Computed values

compound & system & method & remark & log10 of the rate of passage through the TS in s⁻¹ per free site from the gas-phase reactant at 1 Torr and 25 °C & log10 of the rate of passage through the TS in s⁻¹ per free site from the gas-phase reactant at 1 Torr and 250 °C & log10 of the rate of passage through the TS in s⁻¹ per free site from the gas-phase reactant at 1 Torr and 600 °C & log10(k/s⁻¹) for barrier crossing from the adsorbed state at 25 °C & log10(k/s⁻¹) for barrier crossing from the adsorbed state at 250 °C & log10(k/s⁻¹) for barrier crossing from the adsorbed state at 600 °C \\
\hline
Ge(100)(2×1) with two H atoms per dimer (one on each Ge) & etch step (*Ge)2(*GeH)GeF + H2O(g) → (*Ge)(*GeH)GeF(OH) + *GeH (H2O breaking the Ge-Ge back bond), 1.28 nm² supercell & transition-state theory on HSE06-D3(BJ)//r²SCAN+rVV10 & r2SCAN+rVV10 missed its lab check on barriers & -19.2 & -10.1 & -5.0 & -16.2 & -4.6 & 1.6 \\